Simulation summary

* HfSi4C3Ge2 (space group Imm2): r2SCAN+rVV10 density of states within about 0.2 eV of the Fermi energy 0.218 states/eV per atom
* Sc₅RhPd₄ (space group #123), +1% biaxial strain in the (100) plane: DFT (PBEsol) density of states within about 0.2 eV of the Fermi energy 0.641 states/eV per atom, mean in-plane stress (negative in compression) 1.806 GPa
* NaLaSn₂O₆ (space group #123): MACE-MPA-0 (machine-learned potential) lowest zone-centre optic mode frequency (negative when imaginary) -60.22 1/cm
* Sr₂HfBiO₆ (space group #2): DFT (PBEsol) (remark: doubtful: it relaxed to a cell whose proportions differ from the given one's by over 8%) average volume per atom 14 Å³/atom